DFT results

orthorhombic YMn4Si2 [Cmmm] by SCAN -> average DOS within approximately ±0.4 eV of the Fermi level 0.618 states/eV per atom